{"compound": "NiTe₂(0001) [P3̄m1] deposited on BAs(110) [F4̄3m]", "method": "r2SCAN+rVV10 with HSE06 band edges", "remark": "this method failed a lab check: a barrier's change between two metals on one substrate", "electron barrier [eV]": 1.31, "hole barrier [eV]": 0.44}
{"compound": "CdS(110) [F4̄3m] on Ge(110) [Fd3̄m]", "observed": "the interface of Ge with CdS: conduction band offset 0 eV (in size, amorphous Ge on cleaved CdS, photoemission)", "method": "r2SCAN+rVV10 with dielectric-dependent hybrid r2SCAN band edges", "remark": "this method missed its lab check", "conduction offset (film less substrate) [eV]": -0.17}
{"compound": "BeTe(110) [F4̄3m] deposited on RbDyO₂(101̄1) [R3̄m]", "method": "r2SCAN+rVV10", "work of separation [J/m²]": 1.06, "shortest distance across [Å]": 1.49, "interface dipole [eV]": 3.22}
{"compound": "Zr-ended CaZrO₃(010)–Nb(110) interface", "method": "r2SCAN+rVV10 with HSE06 band edges", "electron barrier [eV]": 1.56}
{"compound": "BaSiN₂(010) [Cmce] on BiNbO₄(010) [Pnna]", "method": "r2SCAN+rVV10 with HSE06 band edges", "valence offset (film less substrate) [eV]": 1.97, "conduction offset (film less substrate) [eV]": 1.96}
{"compound": "I41/amd TbPO4(110) on Immm Li2PdO2(011)", "method": "r2SCAN+rVV10 with HSE06 band edges", "remark": "4f levels left out", "valence offset (film less substrate) [eV]": -2.64, "conduction offset (film less substrate) [eV]": 2.02}
{"compound": "amorphous SiO₂/largely crystalline HfO₂ with a mixed oxide layer of 75% Dy and 25% Nb", "method": "r2SCAN with HSE06's opening", "remark": "a learned potential made the glass; 4f levels left out", "calculated slab gap [eV]": 4.589}
{"compound": "PbHf₀.₂₅Ti₀.₇₅O₃/Ba₀.₅Sr₀.₅Zr₀.₂₅Ti₀.₇₅O₃ interface (substrate: SrTiO₃(001))", "method": "a dielectric-dependent hybrid + spin-orbit coupling", "hole barrier from the first layer into the second [eV]": 1.212, "calculated first layer's gap [eV]": 2.447, "calculated second layer's gap [eV]": 3.615}